DFT results

When the reaction SiH2I2* → SiH2I* + I* on Ni/Si-terminated NiSi(111) precovered with 5.2 I per nm² (1.16 nm² cell) is calculated with r2SCAN+rVV10//rev-vdW-DF2 (remark: the same calculation in rev-vdW-DF2 missed its lab check on clean surfaces' barriers; it may split as it lands; the surface itself rearranges), the reaction barrier measured from the adsorbed reactant is 1.70 eV. We ran r2SCAN with HSE06 band edges on C on Se's site in Zn4SeS3 in P-43m (an ordered alloy) and found that its ZPL energy for hole capture by the -2 charge state is 1.79 eV, its Franck–Condon shift for hole capture at charge -2 is 0.50 eV, its average phonon energy ⟨ħω⟩ for hole trapping at a defect of charge -2 is 31 meV, its lower-bound estimate of the Huang–Rhys parameter S for hole trapping in charge state -2 is 15.9, its classical nonradiative hole-trapping barrier (defect charge -2 before capture) is 0.84 eV and its photoluminescence linewidth at 300 K for recombination of a valence-band hole with the defect in charge state -2 is 0.40 eV. When a Zn atom (bonded to 4 O; 3.52 Å from the defect) at interstitial H (charge +1; as a hydroxyl; nearest metals Ga at 2.4 Å, Zn at 2.4 Å, Ga at 3.0 Å, Zn at 3.1 Å and Zn at 3.5 Å) in amorphous Ga-Zn oxide (Ga:Zn = 1:1) is calculated with LAK on r2SCAN geometries (remark: such values missed their lab check; a learned potential made the glass), the ⁶⁷Zn quadrupole coupling C_Q (eQV_zz/h) is -26.8 MHz. We ran HSE06 on r2SCAN geometries on an excess Rh atom in non-crystalline TeO2 (charge +2, Fermi level at mid-gap, mean over cells' lowest sites) (remark: not checked against measurements; a learned potential made the glass) and found that its solution energy (atomic Rh reference) is -3.39 eV. When the reaction O-H* + GeCl4 + MeNH2 → O-GeCl3* + MeNH2·HCl (first ligand exchange) on low-cristobalite SiO2(101) carrying 4.9 single (Q³) SiOH groups per 100 Å² (1.63 nm² cell) is calculated with rev-vdW-DF2//r2SCAN+rVV10 (remark: r2SCAN+rVV10 missed its lab check on barriers), the energy barrier relative to the adsorbed reactants is 0.32 eV, the transition state energy E_TS referenced to the non-interacting reactants is -1.00 eV, the E_a,rev (from adsorbed products) is 0.74 eV and the overall activation energy (maximum energy increase from any state to any later state, including desorption) is 1.32 eV. When a lanthanum–vacancy defect pair (La_Zr–Va_O) in hafnium zirconium oxide HfZrO4 in Pc (on the O site with 1 Hf + 2 Zr neighbours at a mean 2.11 Å, net spin 0 μB at charge -1 and 1 μB at charge -2) is calculated with HSE06 (remark: one charge is never the lowest (negative U); such barriers missed their lab check, and real ones can be far lower), the classical activation energy for electron capture at charge -1, from the CC diagram is 0.05 eV and the activation barrier for capture of an electron at charge -1, Marcus model is 0.06 eV. We ran HSE06 on an indium–hydrogen defect pair (In_Hf–H_i) in m-HfO2 (charge -1, spin 1/2, about C1 symmetry, nucleus: In with 7 O at 2.09 to 2.37 Å, part of the defect, 4.22 Å from the atom with the most spin) (remark: this charge is never the stable one; the isotropic part lacks core polarization) and found that its isotropic hyperfine coupling constant a_iso for ¹¹⁵In is 5.44 MHz and its axial hyperfine parameter b for indium-115 (with A∥ = a + 2b) is 0.18 MHz. We ran r2SCAN ΔSCF on r2SCAN+rVV10 geometries on an I atom (bonded to Si, and to Ru of the surface; one of 3 alike) of intact adsorbed SiI4 on (2×2)-O/Ru(0001) (0.25 ML, hcp hollow) (coverage 0.99 per nm²) (remark: not checked against measurements; at best metastable, as a reacted form is lower) and found that its ΔBE(I 3d5/2) vs. I bonded to Si in SiI4(g) (adsorbate-free surface work function Φ added) is -1.61 eV, its I 3d5/2 BE shift, initial-state part (adsorbate-free surface WF added, reference: I bonded to Si in gas-phase SiI4) is 0.90 eV and its electronic relaxation part of the work-function-corrected iodine 3d5/2 XPS shift vs. I attached to Si in SiI4 vapour (Φ of the adsorbate-free surface added) is -2.51 eV. When an O atom (bonded to 2 Ga and 2 Zn; 2.84 Å from the defect) at interstitial H (charge -1; as a hydroxyl; nearest metals Zn at 2.3 Å, Ga at 2.4 Å, Ga at 2.5 Å, Ga at 2.7 Å and Ga at 2.8 Å) in amorphous Ga-Zn-O with Ga:Zn = 2:1 is calculated with HSE06 on r2SCAN geometries (remark: such values missed their lab check; a learned potential made the glass; metals trap two of the electrons; includes a lasting rearrangement of the glass), the ¹⁷O quadrupole coupling C_Q (eQV_zz/h) is 2.53 MHz. We ran HSE06 on r2SCAN+rVV10 geometries on polar orthorhombic ZrO2 (space group Pca2_1) with 6.25% of the cations replaced by La and 6.25% by Nb ((001) film at +2% biaxial strain, one quasi-random Zr28La2Nb2O64 cell, uniform polarization reversal with oxygen crossing the cation planes, through Pbcm) (remark: not checked against measurements) and found that its energy barrier for polarization reversal is 179.9 meV per formula unit. When an O atom (in Cl2OV; bonded to V) of the adsorbed product of the step N-H* + VOCl3 → N-VOCl2* + HCl on β-Si3N4 (0001) facet functionalized with NH2 at 6.0/nm² and NH at 6.0/nm² (coverage 0.67 per nm²) is calculated with HSE06 ΔSCF on r2SCAN+rVV10 geometries (remark: its lab check passed, but had no case like this; the product may have lower forms; less sure, as electrons probably drifted into a level that the hole pulls down), the O 1s BE (vs. E_vac of the adsorbate-free surface, one-point calibration to experiment) is 535.21 eV. We ran harmonic transition-state theory on r2SCAN+rVV10//rev-vdW-DF2 on the reaction Ir(MeCp)(chd)* + O* → Ir(cyclo[CH2CHCHCHCHCH])(MeCp)* + OH* on Ir(100) (chd: 1,3-cyclohexadiene) (remark: the same calculation in rev-vdW-DF2 missed its lab check on barriers; an adsorbate's ring lies on the surface, and has nearly left its metal; DFT didn't follow the whole path) and found that its log10 of the forward rate coefficient in s⁻¹ per surface site at 200 °C, for unit coverages of the reactants is 8.2, its log10 of the forward rate coefficient in s⁻¹ per surface site at 300 °C, for unit coverages of the reactants is 8.9 and its log10 of the forward rate coefficient in s⁻¹ per surface site at 400 °C, for unit coverages of the reactants is 9.4.